Formula & Space group & Case & Functional & Remark & Result \\
\hline
Ti3TaGe2Si6 & C222 & point defect Ta_Ti^0 (next to 4 Ge and 6 Si), simulation box of 48 atoms & r2SCAN & - & average outward breathing displacement of the defect's nearest neighbours 0.021 Å; maximum host-atom displacement 0.046 Å \\
NiAgCu2 & I4/mmm & (100) surface plane, thickness t = 9.3 Å & TM & - & workfunction 4.68 eV \\
ZrAuGaSn & Pmmm & point defect Al_Ga, on 1 of 8 sublattice sites & HSE06 & doubtful: it includes the strain energy of another functional's geometry & substitution energy E_sub -0.09 eV \\
AcTlI & - & sheet & HISS & - & IP 4.13 eV \\
Al3PAsSb & C2221 & neutral Sb vacancy, 24-atom cell & r2SCAN & - & calculated HOMO-LUMO gap 0.000 eV \\
GaAl2PSb2 & Imm2 & (100) surface, 4.2 Å film & LDA & - & IP 5.50 eV \\
Mg3AuZn2 & P4/mmm & - & BEEF-vdW & - & V/N 18.4 A^3/atom \\
A15 V3Pd & Pm-3n & point defect Ca_V, doped with 8.33% calcium & PBEsol & - & lattice parameter a 4.826 Å; mean dopant–neighbour distance over the 14 closest atoms 2.871 Å; relative variation of the volume per atom 4.838 % \\
TiWCo5RuAl4 & Pmmm & - & BEEF-vdW & - & net magnetization 0.23 μB per atom \\
B19 VPt & - & - & PBEsol & - & electronic DOS in a window of about ±0.4 eV centered on the Fermi energy 0.990 states/eV per atom \\
Mg2Y3 & P4/mmm & (101) surface plane, thickness t = 10.9 Å & HSE06 & doubtful: it includes the strain energy of another functional's geometry & specific surface energy 1.01 J m⁻² \\
NbCr & Pm-3m & (110) surface plane, thickness t = 6.5 Å & r2SCAN & - & electronic DOS in a window of about ±0.2 eV centered on the Fermi energy 0.843 states/eV per atom; spin polarization near the Fermi level -37.43 %; maximum spin magnetic moment on a single atom 2.687 μ_B \\